rhombohedral Al1 As5 Ga2 In2 (space group R3m) (-0.5% uniaxial strain along [11-20]) was studied in DFT (PBEsol), where its mean atomic volume equals 24.9 A^3/atom.